Calculated properties

## interstitial oxygen near the 4H-SiC(11-20)/SiO2 interface, 1.0 Å into the amorphous SiO2 from interface 2, bonded to 2 Si at charge +2, bonded to 2 Si at charge -2
HSE06 hybrid DFT results
remark: one site in one model; shallow levels aren't counted; includes a wider rearrangement of the stack; its rebonding leaves an atom further out short of a bond; the defect moves or rebonds away from this site; its depth differs with its charge
stable charge with the Fermi level at the VBM of 4H-SiC: 2 e
stable charge with the Fermi level at the CBM of 4H-SiC: -2 e